Simulation summary

Formula	Space group	System	Method	Bulk modulus B0 [GPa]
MgPt2	Fd-3m	keeping the MgNi2 lattice	PBEsol	613
double perovskite Ba2MnMoO6	-	-	PET-OMat-S (machine-learned potential)	117
full-Heusler TiFe2Ge	-	-	SevenNet-0 (machine-learned potential)	197
CoAlY	Pnma	-	PET-OMat-S (machine-learned potential)	91